DFT results

With r2SCAN, we obtain for a Zn atom (bonded to 5 O; 2.51 Å from the defect) at interstitial H (charge +1; as a hydroxyl; nearest metals Ga at 2.4 Å, Zn at 2.5 Å, Zn at 2.7 Å, Zn at 2.8 Å and Ga at 2.9 Å) in amorphous InGaZnO4 (remark: such values missed their lab check; a learned potential made the glass; includes a lasting rearrangement of the glass) a quadrupole coupling C_Q of ⁶⁷Zn of 27.6 MHz and a field-gradient asymmetry η of 0.29.